First-principles data

Q: What does r²SCAN ΔSCF on r²SCAN+rVV10 geometries give for an In atom (in C2H6InO3; bonded to 2 C, and to 2 O of the surface) of the adsorbed product of the step O-InMe2* + O3 → O-InMe(CH2-OOOH)* (earlier: InMe3 binds at O-H and loses Me as CH4) on bixbyite-phase In2O3(111) after hydroxylation, with 3.4 OH/nm² in bridging positions (coverage 0.56 per nm²) (remark: its lab check passed, but had no case like this; its calibration, in a metal, may not carry over; the product may have lower forms)?
A: The In 3d5/2 BE (vs. E_vac of the adsorbate-free surface, one-point calibration to experiment) is 449.23 eV.